Calculated properties

At the GAM level, BaLaNiAsO₆ (No. 8) shows a net magnetization of 0.20 μ_B/atom.